According to B2GP-PLYP-D3(BJ)//ωB97X-D3(BJ), the gas-phase dissociative ionization e⁻ + YCl2(SH) → YCl(SH) + Cl⁺ + 2 e⁻ (remark: not checked against measurements) has a thermochemical threshold energy at 0 K of 18.17 eV.